Relaxed structures from a DFT study of these cases:
- the reaction Al* + F* + Hacnac(g) → Al(acnac)* + HF(g) (acnac = 4-iminopent-2-en-2-olate) at the added Al atom (originally bonded to 5 F) on α-AlF3(01-12) with one added AlF3 unit
- the reaction Al(acnac)* + 2 F* → AlF2(acnac)(g) (acnac = 4-iminopent-2-en-2-olate) at the added Al atom (originally bonded to 5 F) on α-AlF3(01-12) with one added AlF3 unit
- the reaction Al* + 3 F* → AlF3(g) at the added Al atom (originally bonded to 5 F) on α-AlF3(01-12) with one added AlF3 unit
- the reaction Al* + 3 F* + Hacnac(g) → AlF2(acnac)(g) + HF(g) (acnac = 4-iminopent-2-en-2-olate) at the added Al atom (originally bonded to 5 F) on α-AlF3(01-12) with one added AlF3 unit
- the etch reaction AlF3(s) + Hacnac(g) → AlF2(acnac)(g) + HF(g) (acnac = 4-iminopent-2-en-2-olate) of bulk AlF3 (R-3c)
- the added Al atom (originally bonded to 5 F) carrying 1 acnac (the surface has 1 F fewer; acnac = 4-iminopent-2-en-2-olate) on α-AlF3(01-12) with one added AlF3 unit

They can include metastable forms and reference structures, such as a clean host or a free molecule. Learned potentials proposed many of the starting structures, and made any amorphous part.

A slab (Al49C5F146H8NO), relaxed in r2SCAN+rVV10 with the first 56 atoms held:
210
Lattice="13.872 0 0 0.5614 13.8607 0 0 0 32.5" pbc="T T F"
F 6.68 0.451 6
F 13.616 0.451 6.001
F 3.353 3.916 6
F 10.285 3.914 6.001
F 6.958 7.379 6.001
F 13.898 7.383 6
F 3.633 10.847 6
F 10.57 10.849 6.001
F 1.965 0.369 7.363
F 8.901 0.369 7.363
F 3.991 1.794 7.396
F 10.927 1.794 7.397
F 5.574 3.834 7.363
F 12.509 3.834 7.362
F 0.663 5.26 7.395
F 7.6 5.259 7.396
F 2.246 7.3 7.363
F 9.181 7.299 7.362
F 4.272 8.725 7.396
F 11.207 8.725 7.395
F 5.854 10.765 7.363
F 12.791 10.765 7.363
F 0.944 12.19 7.396
F 7.88 12.19 7.396
Al 0.153 0.141 7.579
Al 7.089 0.141 7.579
Al 3.762 3.606 7.579
Al 10.697 3.606 7.58
Al 0.434 7.072 7.579
Al 7.37 7.071 7.579
Al 4.042 10.536 7.579
Al 10.978 10.537 7.579
Al 3.605 0.18 7.966
Al 10.541 0.18 7.967
Al 0.277 3.646 7.966
Al 7.214 3.645 7.967
Al 3.886 7.111 7.966
Al 10.822 7.111 7.965
Al 0.559 10.576 7.966
Al 7.494 10.576 7.966
F 6.93 1.913 8.076
F 13.866 1.913 8.076
F 2.002 3.298 8.083
F 8.938 3.297 8.086
F 3.603 5.378 8.076
F 10.539 5.378 8.075
F 5.611 6.763 8.085
F 12.546 6.763 8.082
F 7.211 8.843 8.075
F 14.147 8.843 8.077
F 2.283 10.227 8.084
F 9.219 10.228 8.083
F 3.883 12.308 8.076
F 10.819 12.308 8.077
F 5.891 13.693 8.084
F 12.827 13.693 8.084
F 11.079 3.339 9.419
F 0.809 6.809 9.425
F 7.75 6.807 9.423
F 4.42 10.261 9.42
F 11.357 10.271 9.424
F 1.09 13.732 9.422
F 8.034 13.726 9.418
F 4.121 3.358 9.46
F 3.282 0.607 9.607
F 10.23 0.603 9.616
F 6.906 4.074 9.613
F 13.855 4.073 9.617
F 3.577 7.519 9.621
F 10.51 7.536 9.615
F 7.179 11.002 9.614
F 14.115 11 9.615
F 4.552 12.401 10.849
F 5.459 0.584 10.869
F 12.395 0.599 10.886
F 0.669 2.013 10.878
F 7.62 2.009 10.86
F 2.138 4.063 10.943
F 9.073 4.066 10.862
F 4.279 5.475 10.938
F 11.213 5.486 10.882
F 5.739 7.526 10.878
F 12.672 7.535 10.882
F 0.944 8.95 10.883
F 7.883 8.949 10.881
F 2.408 10.993 10.88
F 9.345 10.995 10.875
F 11.493 12.413 10.885
Al 0.275 0.278 11.138
Al 7.214 0.278 11.128
Al 10.819 3.744 11.135
Al 0.552 7.208 11.145
Al 7.487 7.205 11.14
Al 4.16 10.667 11.135
Al 11.097 10.673 11.139
Al 3.891 3.734 11.226
Al 3.741 0.268 11.322
Al 7.361 3.741 11.345
Al 7.632 10.677 11.346
Al 10.681 0.283 11.35
Al 0.419 3.747 11.355
Al 4.025 7.205 11.363
Al 10.96 7.213 11.352
Al 0.694 10.676 11.351
F 3.497 2.012 11.62
F 10.429 2.043 11.615
F 5.625 3.392 11.608
F 12.531 3.419 11.595
F 7.111 5.505 11.617
F 14.029 5.513 11.614
F 2.267 6.895 11.62
F 9.207 6.892 11.613
F 3.774 8.976 11.61
F 10.708 8.977 11.616
F 5.879 10.357 11.614
F 12.811 10.355 11.616
F 7.387 12.441 11.615
F 14.315 12.44 11.614
F 2.55 13.803 11.604
F 9.49 13.813 11.614
F 13.86 0.739 12.882
F 6.909 0.752 12.862
F 10.513 4.206 12.871
F 7.184 7.687 12.873
F 14.114 7.681 12.881
F 3.856 11.143 12.877
F 10.781 11.138 12.878
F 7.797 3.452 13.049
F 3.646 4.143 12.972
F 4.676 13.77 13.032
F 11.075 0.009 13.071
F 0.762 3.461 13.066
F 11.346 6.947 13.075
F 4.423 6.974 13.079
F 1.085 10.405 13.071
F 8.026 10.413 13.07
F 4.264 2.05 14.244
F 5.785 4.092 14.339
F 9.069 0.651 14.416
F 11.211 2.141 14.426
F 12.655 4.105 14.415
F 0.926 5.617 14.402
F 7.9 5.621 14.375
F 2.396 7.578 14.436
F 9.335 7.586 14.428
F 4.551 9.085 14.43
F 11.475 9.08 14.427
F 6.009 11.049 14.411
F 12.936 11.033 14.416
F 1.215 12.541 14.397
F 8.183 12.55 14.412
Al 0.369 0.415 14.535
Al 7.331 0.43 14.503
F 2.127 0.608 14.513
Al 10.922 3.884 14.52
Al 0.657 7.348 14.528
Al 7.594 7.352 14.518
Al 4.264 10.812 14.524
Al 11.195 10.814 14.524
Al 4.05 3.805 14.723
Al 3.913 0.388 14.807
Al 10.828 0.399 14.906
Al 0.56 3.864 14.904
Al 7.494 3.878 14.876
Al 4.164 7.307 14.922
Al 11.098 7.328 14.92
Al 0.83 10.797 14.909
Al 7.771 10.802 14.9
F 5.697 0.059 15.042
F 2.312 3.517 15.031
F 12.615 0.074 15.101
F 0.225 2.051 15.132
F 7.187 2.06 15.135
F 9.298 3.55 15.089
F 3.86 5.543 15.105
F 10.785 5.531 15.128
F 5.982 7.026 15.108
F 12.897 7.036 15.105
F 0.527 9.002 15.134
F 7.464 9.009 15.13
F 2.636 10.512 15.103
F 9.567 10.498 15.113
F 11.065 12.461 15.13
F 4.158 12.47 15.162
F 4.437 3.313 16.388
F 10.537 0.794 16.501
F 3.76 0.874 16.456
F 0.247 4.287 16.481
F 7.252 4.32 16.465
F 10.799 7.739 16.505
F 3.896 7.765 16.499
F 0.535 11.24 16.485
F 7.46 11.251 16.483
H 6.283 13.801 17.652
Al 4.508 2.179 17.801
H 8.963 0.195 18.034
N 5.869 0.897 17.95
H 8.175 12.889 18.054
C 7.073 1.072 18.498
C 8.589 13.78 18.528
F 3.055 2.104 18.58
O 5.434 3.406 18.732
C 7.487 2.295 19.03
H 6.907 5.497 19.002
C 6.66 3.409 19.118
H 8.5 2.371 19.398
H 8.844 13.536 19.562
C 7.144 4.692 19.699
H 8.212 4.679 19.9
H 6.601 4.896 20.624

A slab (Al49C5F146H8NO), relaxed in r2SCAN+rVV10 with the first 56 atoms held:
210
Lattice="13.872 0 0 0.5614 13.8607 0 0 0 32.5" pbc="T T F"
F 6.68 0.451 6
F 13.616 0.451 6.001
F 3.353 3.916 6
F 10.285 3.914 6.001
F 6.958 7.379 6.001
F 13.898 7.383 6
F 3.633 10.847 6
F 10.57 10.849 6.001
F 1.965 0.369 7.363
F 8.901 0.369 7.363
F 3.991 1.794 7.396
F 10.927 1.794 7.397
F 5.574 3.834 7.363
F 12.509 3.834 7.362
F 0.663 5.26 7.395
F 7.6 5.259 7.396
F 2.246 7.3 7.363
F 9.181 7.299 7.362
F 4.272 8.725 7.396
F 11.207 8.725 7.395
F 5.854 10.765 7.363
F 12.791 10.765 7.363
F 0.944 12.19 7.396
F 7.88 12.19 7.396
Al 0.153 0.141 7.579
Al 7.089 0.141 7.579
Al 3.762 3.606 7.579
Al 10.697 3.606 7.58
Al 0.434 7.072 7.579
Al 7.37 7.071 7.579
Al 4.042 10.536 7.579
Al 10.978 10.537 7.579
Al 3.605 0.18 7.966
Al 10.541 0.18 7.967
Al 0.277 3.646 7.966
Al 7.214 3.645 7.967
Al 3.886 7.111 7.966
Al 10.822 7.111 7.965
Al 0.559 10.576 7.966
Al 7.494 10.576 7.966
F 6.93 1.913 8.076
F 13.866 1.913 8.076
F 2.002 3.298 8.083
F 8.938 3.297 8.086
F 3.603 5.378 8.076
F 10.539 5.378 8.075
F 5.611 6.763 8.085
F 12.546 6.763 8.082
F 7.211 8.843 8.075
F 14.147 8.843 8.077
F 2.283 10.227 8.084
F 9.219 10.228 8.083
F 3.883 12.308 8.076
F 10.819 12.308 8.077
F 5.891 13.693 8.084
F 12.827 13.693 8.084
F 4.144 3.33 9.414
F 11.074 3.344 9.424
F 0.81 6.803 9.418
F 7.75 6.797 9.419
F 11.363 10.268 9.414
F 8.037 13.733 9.417
F 4.397 10.294 9.48
F 1.079 13.755 9.454
F 3.283 0.593 9.609
F 10.236 0.613 9.616
F 6.894 4.072 9.613
F 13.828 4.06 9.613
F 3.57 7.526 9.616
F 10.503 7.537 9.613
F 7.178 11.008 9.609
F 14.144 11.002 9.618
F 5.461 0.597 10.84
F 9.35 10.999 10.849
F 12.395 0.61 10.928
F 0.663 2.018 10.927
F 7.599 2.017 10.882
F 2.126 4.062 10.859
F 9.058 4.067 10.869
F 4.271 5.468 10.878
F 11.204 5.488 10.883
F 5.736 7.513 10.871
F 12.668 7.536 10.873
F 0.952 8.944 10.871
F 7.896 8.942 10.862
F 11.492 12.422 10.872
F 2.426 10.997 10.967
F 4.57 12.4 10.958
Al 7.206 0.275 11.129
Al 3.875 3.735 11.122
Al 10.811 3.748 11.139
Al 0.551 7.213 11.132
Al 7.487 7.209 11.13
Al 11.101 10.679 11.124
Al 0.276 0.274 11.204
Al 3.746 0.274 11.319
Al 7.348 3.747 11.343
Al 0.408 3.752 11.345
Al 4.02 7.199 11.349
Al 10.956 7.219 11.347
Al 4.171 10.66 11.266
Al 7.639 10.674 11.33
Al 10.678 0.289 11.352
Al 0.704 10.674 11.357
F 3.498 2.037 11.595
F 10.417 2.054 11.614
F 5.594 3.418 11.607
F 12.524 3.434 11.618
F 7.103 5.508 11.617
F 14.024 5.518 11.594
F 2.263 6.873 11.609
F 9.202 6.89 11.614
F 3.776 8.941 11.641
F 10.704 8.981 11.609
F 5.911 10.322 11.622
F 12.812 10.349 11.593
F 7.388 12.439 11.612
F 14.311 12.428 11.624
F 2.572 13.811 11.622
F 9.479 13.826 11.609
F 6.875 0.745 12.875
F 13.887 0.693 12.948
F 3.559 4.158 12.87
F 10.483 4.219 12.875
F 7.171 7.684 12.864
F 14.106 7.672 12.87
F 10.783 11.15 12.853
F 4.222 0.082 13.031
F 8.077 10.405 13.041
F 3.944 11.044 13.027
F 11.028 0.021 13.072
F 0.814 3.541 13.056
F 7.74 3.466 13.064
F 4.412 6.874 13.061
F 11.341 6.945 13.071
F 1.065 10.358 13.066
F 2.174 0.725 14.343
F 9.037 0.666 14.42
F 11.182 2.172 14.437
F 5.712 4.095 14.368
F 12.636 4.164 14.398
F 0.935 5.632 14.432
F 7.867 5.613 14.388
F 2.389 7.573 14.41
F 9.325 7.572 14.418
F 4.55 9 14.38
F 11.494 9.082 14.404
F 6.074 11.059 14.383
F 12.94 11.052 14.362
F 1.24 12.524 14.355
F 8.153 12.568 14.421
Al 7.303 0.437 14.519
Al 3.968 3.895 14.518
Al 10.901 3.904 14.522
Al 0.645 7.369 14.52
Al 7.581 7.351 14.505
Al 11.213 10.824 14.493
F 4.279 2.147 14.599
Al 0.401 0.4 14.675
Al 3.884 0.38 14.778
Al 4.328 10.745 14.849
Al 7.801 10.8 14.844
Al 10.81 0.406 14.907
Al 0.526 3.889 14.884
Al 7.475 3.879 14.888
Al 4.157 7.323 14.883
Al 11.095 7.343 14.907
Al 0.84 10.811 14.871
F 0.185 2.135 15.014
F 4.097 12.54 15.04
F 5.66 0.123 15.148
F 12.569 0.086 15.059
F 7.159 2.076 15.132
F 2.345 3.56 15.095
F 9.268 3.58 15.106
F 3.852 5.518 15.121
F 10.763 5.547 15.142
F 5.971 7.01 15.112
F 12.889 7.025 15.098
F 0.5 9 15.139
F 7.462 8.998 15.115
F 2.585 10.474 15.119
F 9.587 10.478 15.055
F 11.049 12.457 15.12
F 0.85 0.215 16.435
F 14.325 11.233 16.447
F 3.466 0.684 16.528
F 10.493 0.801 16.495
F 0.265 4.264 16.487
F 7.141 4.298 16.466
F 3.841 7.611 16.501
F 10.8 7.772 16.49
F 7.599 11.169 16.475
H 5.946 10.347 16.627
N 4.929 10.412 16.646
Al 2.161 0.09 17.558
O 3.046 12.297 17.745
C 4.506 9.876 17.76
H 6.46 9.052 18.149
C 3.2 10.042 18.316
C 2.564 11.241 18.38
C 5.464 9.077 18.589
H 5.08 8.057 18.655
H 0.574 11.91 18.658
F 1.991 1.107 18.823
H 2.842 9.256 18.966
C 1.381 11.479 19.253
H 5.524 9.473 19.604
H 1.025 10.56 19.711
H 1.647 12.191 20.041

A slab (Al49C5F146H8NO), relaxed in r2SCAN+rVV10 with the first 56 atoms held:
210
Lattice="13.872 0 0 0.5614 13.8607 0 0 0 32.5" pbc="T T F"
F 6.68 0.451 6
F 13.616 0.451 6.001
F 3.353 3.916 6
F 10.285 3.914 6.001
F 6.958 7.379 6.001
F 13.898 7.383 6
F 3.633 10.847 6
F 10.57 10.849 6.001
F 1.965 0.369 7.363
F 8.901 0.369 7.363
F 3.991 1.794 7.396
F 10.927 1.794 7.397
F 5.574 3.834 7.363
F 12.509 3.834 7.362
F 0.663 5.26 7.395
F 7.6 5.259 7.396
F 2.246 7.3 7.363
F 9.181 7.299 7.362
F 4.272 8.725 7.396
F 11.207 8.725 7.395
F 5.854 10.765 7.363
F 12.791 10.765 7.363
F 0.944 12.19 7.396
F 7.88 12.19 7.396
Al 0.153 0.141 7.579
Al 7.089 0.141 7.579
Al 3.762 3.606 7.579
Al 10.697 3.606 7.58
Al 0.434 7.072 7.579
Al 7.37 7.071 7.579
Al 4.042 10.536 7.579
Al 10.978 10.537 7.579
Al 3.605 0.18 7.966
Al 10.541 0.18 7.967
Al 0.277 3.646 7.966
Al 7.214 3.645 7.967
Al 3.886 7.111 7.966
Al 10.822 7.111 7.965
Al 0.559 10.576 7.966
Al 7.494 10.576 7.966
F 6.93 1.913 8.076
F 13.866 1.913 8.076
F 2.002 3.298 8.083
F 8.938 3.297 8.086
F 3.603 5.378 8.076
F 10.539 5.378 8.075
F 5.611 6.763 8.085
F 12.546 6.763 8.082
F 7.211 8.843 8.075
F 14.147 8.843 8.077
F 2.283 10.227 8.084
F 9.219 10.228 8.083
F 3.883 12.308 8.076
F 10.819 12.308 8.077
F 5.891 13.693 8.084
F 12.827 13.693 8.084
F 4.142 3.34 9.424
F 11.073 3.343 9.426
F 0.811 6.8 9.418
F 7.747 6.806 9.425
F 4.429 10.26 9.414
F 11.352 10.27 9.424
F 8.038 13.733 9.42
F 1.076 13.755 9.461
F 3.291 0.618 9.606
F 10.248 0.602 9.622
F 6.899 4.071 9.616
F 13.84 4.053 9.618
F 3.572 7.531 9.615
F 10.505 7.533 9.615
F 7.18 11.001 9.615
F 14.111 10.996 9.613
F 5.468 0.604 10.845
F 12.402 0.599 10.946
F 0.672 2.009 10.939
F 7.606 2.019 10.885
F 2.133 4.061 10.875
F 9.062 4.068 10.877
F 4.275 5.479 10.889
F 11.206 5.485 10.888
F 5.735 7.527 10.881
F 12.668 7.53 10.876
F 0.946 8.939 10.862
F 7.88 8.949 10.886
F 2.413 10.982 10.857
F 9.342 10.994 10.881
F 4.573 12.407 10.857
F 11.492 12.411 10.891
Al 7.214 0.279 11.134
Al 3.879 3.738 11.14
Al 10.815 3.742 11.144
Al 0.549 7.205 11.133
Al 7.487 7.209 11.14
Al 4.161 10.67 11.122
Al 11.098 10.674 11.14
Al 0.283 0.269 11.228
Al 3.755 0.279 11.319
Al 7.352 3.749 11.35
Al 4.02 7.208 11.35
Al 0.698 10.666 11.344
Al 7.63 10.68 11.35
Al 10.686 0.282 11.366
Al 0.415 3.742 11.357
Al 10.957 7.213 11.353
F 3.507 2.038 11.616
F 10.421 2.047 11.617
F 5.599 3.423 11.612
F 12.529 3.429 11.616
F 7.1 5.512 11.618
F 14.033 5.512 11.599
F 2.268 6.887 11.612
F 9.201 6.891 11.616
F 3.777 8.971 11.61
F 10.704 8.975 11.613
F 12.812 10.341 11.609
F 5.877 10.353 11.612
F 7.38 12.443 11.614
F 14.326 12.413 11.623
F 2.585 13.79 11.607
F 9.485 13.819 11.609
F 6.896 0.741 12.878
F 3.577 4.192 12.885
F 10.492 4.209 12.878
F 7.177 7.681 12.879
F 14.114 7.675 12.869
F 3.846 11.138 12.852
F 10.775 11.133 12.877
F 4.232 0.019 13.022
F 0.03 0.67 12.973
F 11.036 0.007 13.086
F 0.824 3.52 13.064
F 7.736 3.477 13.072
F 4.408 6.93 13.071
F 11.34 6.948 13.076
F 1.103 10.348 13.05
F 8.006 10.411 13.078
F 2.197 0.692 14.247
F 1.248 12.482 14.327
F 9.045 0.623 14.446
F 11.191 2.154 14.436
F 5.72 4.116 14.411
F 12.649 4.133 14.386
F 0.943 5.626 14.399
F 7.866 5.616 14.411
F 2.399 7.574 14.43
F 9.327 7.572 14.431
F 4.544 9.069 14.378
F 11.466 9.078 14.43
F 5.991 11.022 14.444
F 12.939 11.021 14.379
F 8.116 12.544 14.431
Al 7.308 0.426 14.527
F 4.286 2.157 14.511
Al 3.976 3.904 14.54
Al 10.916 3.887 14.525
Al 0.649 7.352 14.518
Al 7.587 7.352 14.525
Al 4.247 10.801 14.495
Al 11.199 10.817 14.522
Al 0.462 0.374 14.725
Al 3.873 0.398 14.797
Al 10.845 0.395 14.929
Al 0.54 3.873 14.9
Al 7.487 3.872 14.908
Al 4.159 7.338 14.905
Al 11.095 7.329 14.922
Al 0.835 10.804 14.874
Al 7.764 10.794 14.916
F 4.123 12.474 15.033
F 5.662 0.115 15.125
F 12.608 0.077 15.085
F 0.237 2.117 15.062
F 7.17 2.071 15.129
F 2.358 3.579 15.114
F 9.281 3.57 15.1
F 3.859 5.547 15.149
F 10.779 5.534 15.136
F 5.96 7.033 15.1
F 12.894 7.031 15.097
F 0.527 8.996 15.121
F 7.458 8.997 15.144
F 2.647 10.477 15.116
F 9.559 10.501 15.102
F 11.074 12.446 15.148
F 1.041 0.088 16.383
F 3.494 0.675 16.458
F 10.515 0.801 16.509
F 0.239 4.335 16.469
F 7.183 4.286 16.49
F 10.8 7.749 16.505
F 3.892 7.788 16.49
F 0.518 11.189 16.464
F 7.456 11.211 16.507
H 4.905 12.553 17.678
Al 2.717 13.858 17.809
H 5.717 10.605 18.046
N 3.946 12.452 17.988
H 4.497 9.309 18.151
C 3.72 11.26 18.543
F 2.278 1.463 18.56
C 4.831 10.257 18.578
O 1.453 12.996 18.749
H 13.196 11.505 18.993
C 2.482 10.906 19.084
C 1.404 11.779 19.161
H 2.365 9.903 19.466
H 5.111 10.056 19.615
C 13.973 11.355 19.745
H 13.98 10.316 20.064
H 13.729 12.001 20.591

A slab (Al49C5F146H8NO), relaxed in r2SCAN+rVV10 with the first 56 atoms held:
210
Lattice="13.872 0 0 0.5614 13.8607 0 0 0 32.5" pbc="T T F"
F 6.68 0.451 6
F 13.616 0.451 6.001
F 3.353 3.916 6
F 10.285 3.914 6.001
F 6.958 7.379 6.001
F 13.898 7.383 6
F 3.633 10.847 6
F 10.57 10.849 6.001
F 1.965 0.369 7.363
F 8.901 0.369 7.363
F 3.991 1.794 7.396
F 10.927 1.794 7.397
F 5.574 3.834 7.363
F 12.509 3.834 7.362
F 0.663 5.26 7.395
F 7.6 5.259 7.396
F 2.246 7.3 7.363
F 9.181 7.299 7.362
F 4.272 8.725 7.396
F 11.207 8.725 7.395
F 5.854 10.765 7.363
F 12.791 10.765 7.363
F 0.944 12.19 7.396
F 7.88 12.19 7.396
Al 0.153 0.141 7.579
Al 7.089 0.141 7.579
Al 3.762 3.606 7.579
Al 10.697 3.606 7.58
Al 0.434 7.072 7.579
Al 7.37 7.071 7.579
Al 4.042 10.536 7.579
Al 10.978 10.537 7.579
Al 3.605 0.18 7.966
Al 10.541 0.18 7.967
Al 0.277 3.646 7.966
Al 7.214 3.645 7.967
Al 3.886 7.111 7.966
Al 10.822 7.111 7.965
Al 0.559 10.576 7.966
Al 7.494 10.576 7.966
F 6.93 1.913 8.076
F 13.866 1.913 8.076
F 2.002 3.298 8.083
F 8.938 3.297 8.086
F 3.603 5.378 8.076
F 10.539 5.378 8.075
F 5.611 6.763 8.085
F 12.546 6.763 8.082
F 7.211 8.843 8.075
F 14.147 8.843 8.077
F 2.283 10.227 8.084
F 9.219 10.228 8.083
F 3.883 12.308 8.076
F 10.819 12.308 8.077
F 5.891 13.693 8.084
F 12.827 13.693 8.084
F 4.143 3.331 9.415
F 11.074 3.343 9.423
F 0.81 6.803 9.417
F 7.75 6.797 9.419
F 11.363 10.268 9.414
F 8.038 13.733 9.417
F 4.398 10.295 9.479
F 1.079 13.756 9.456
F 3.284 0.592 9.61
F 10.238 0.613 9.616
F 6.892 4.071 9.613
F 13.828 4.061 9.613
F 3.57 7.525 9.616
F 10.501 7.537 9.612
F 7.178 11.008 9.609
F 14.145 11.004 9.618
F 5.462 0.596 10.841
F 9.35 10.999 10.848
F 12.396 0.611 10.931
F 0.663 2.018 10.927
F 7.598 2.016 10.883
F 2.126 4.063 10.861
F 9.057 4.066 10.867
F 4.27 5.467 10.88
F 11.203 5.488 10.881
F 5.736 7.513 10.87
F 12.667 7.536 10.869
F 0.953 8.945 10.868
F 7.896 8.942 10.863
F 11.493 12.422 10.872
F 2.428 10.998 10.966
F 4.571 12.4 10.96
Al 7.207 0.274 11.129
Al 3.874 3.734 11.124
Al 10.81 3.748 11.137
Al 0.55 7.214 11.13
Al 7.487 7.208 11.13
Al 11.102 10.679 11.124
Al 0.277 0.275 11.208
Al 3.747 0.273 11.321
Al 7.347 3.747 11.343
Al 0.408 3.753 11.345
Al 4.02 7.199 11.348
Al 10.956 7.219 11.346
Al 4.172 10.659 11.266
Al 7.64 10.673 11.33
Al 10.679 0.289 11.353
Al 0.705 10.674 11.356
F 3.497 2.037 11.595
F 10.417 2.054 11.614
F 5.594 3.418 11.608
F 12.523 3.435 11.617
F 7.102 5.508 11.616
F 14.025 5.518 11.594
F 2.263 6.874 11.609
F 9.202 6.89 11.613
F 3.777 8.941 11.641
F 10.705 8.981 11.608
F 5.912 10.322 11.621
F 12.813 10.349 11.593
F 7.389 12.439 11.612
F 14.311 12.429 11.626
F 2.573 13.811 11.625
F 9.48 13.825 11.609
F 6.875 0.744 12.875
F 3.559 4.153 12.874
F 10.478 4.22 12.871
F 7.171 7.682 12.865
F 14.103 7.679 12.865
F 10.784 11.15 12.853
F 4.221 0.086 13.034
F 13.891 0.697 12.954
F 8.079 10.403 13.04
F 3.945 11.042 13.027
F 11.032 0.021 13.073
F 0.816 3.535 13.055
F 7.736 3.468 13.065
F 4.414 6.872 13.06
F 11.34 6.945 13.068
F 1.068 10.361 13.065
F 2.177 0.726 14.352
F 9.039 0.665 14.414
F 11.184 2.172 14.436
F 5.709 4.091 14.378
F 12.634 4.163 14.38
F 0.937 5.636 14.41
F 7.864 5.612 14.393
F 2.389 7.576 14.403
F 9.325 7.57 14.416
F 4.551 8.998 14.374
F 11.494 9.082 14.4
F 6.076 11.057 14.381
F 12.942 11.051 14.362
F 1.24 12.527 14.359
F 8.156 12.567 14.418
Al 7.305 0.435 14.517
Al 3.964 3.894 14.524
Al 10.9 3.904 14.517
Al 0.645 7.371 14.513
Al 7.581 7.35 14.506
Al 11.215 10.824 14.493
F 4.274 2.146 14.617
Al 0.404 0.404 14.683
Al 3.886 0.376 14.783
Al 4.331 10.741 14.848
Al 7.803 10.8 14.843
Al 10.811 0.407 14.907
Al 0.521 3.898 14.878
Al 7.476 3.876 14.891
Al 4.155 7.322 14.879
Al 11.096 7.343 14.903
Al 0.842 10.812 14.87
F 0.189 2.142 15.029
F 4.1 12.534 15.038
F 5.662 0.12 15.148
F 12.571 0.093 15.067
F 7.161 2.074 15.131
F 2.339 3.567 15.104
F 9.269 3.578 15.102
F 3.85 5.519 15.12
F 10.764 5.546 15.139
F 5.97 7.012 15.114
F 12.89 7.025 15.092
F 0.501 9.001 15.137
F 7.465 8.998 15.115
F 2.587 10.472 15.119
F 9.589 10.478 15.055
F 11.052 12.458 15.121
F 0.859 0.207 16.441
F 0.455 11.231 16.446
F 3.474 0.657 16.538
F 10.486 0.804 16.493
F 0.241 4.307 16.47
F 7.15 4.288 16.472
F 3.833 7.612 16.495
F 10.803 7.769 16.487
F 7.602 11.17 16.474
H 5.956 10.343 16.621
N 4.939 10.398 16.643
Al 2.171 0.047 17.56
O 3.044 12.251 17.73
C 4.524 9.851 17.754
H 6.495 9.074 18.152
C 3.219 10.004 18.316
C 2.573 11.198 18.377
H 5.137 8.019 18.591
C 5.49 9.052 18.574
H 0.581 11.856 18.662
F 2.007 1.044 18.841
H 2.872 9.216 18.971
C 1.394 11.434 19.255
H 5.519 9.409 19.604
H 1.047 10.516 19.723
H 1.66 12.152 20.037
